Simulation summary

Compound  Space group  Functional  ΔHf [eV atom⁻¹]  measured
Pb₃Sn₂TiO₉  Pm  MACE-MPA-0+D3(BJ) (machine-learned potential)  -1.9  -
RuNiGe₄  R3̄m  DFT (r2SCAN)  -0.1  -
SbTe₂I  Pmma  DFT (PBEsol)  -0.2  -
Sr₂HfZrO₆  P4/mmm  WC  -3.5  -
L12 Fe3Ni  Pm-3m  DFT (PBE)  0.1  -
LiHF₂  R3̄m  r2SCAN+D4  -2.5  formation enthalpy = -945.3 kJ/mol, or -2.449 eV/atom (298 K)
Mn₂GaAl₂Si  P4mm  DFT (PBE)  -0.2  -
AlNbO₄  P2₁/c  DFT (PBEsol)  -2.7  -
Hf₃TiAl₂C₂  P3m1  DFT (r2SCAN)  -0.8  -
Ge₂Sb₂S₅  Cm  PET-OMAD-S (machine-learned potential)  -0.3  -
rubidium-intercalated graphite (RbC₈)  -  DFT (PBE)  -0.2  formation enthalpy = -48.5 kJ/mol, or -0.0559 eV/atom (from graphite and excess metal)
CdZnTe₂  P4̄m2  PET-OMat-S (machine-learned potential)  -0.5  -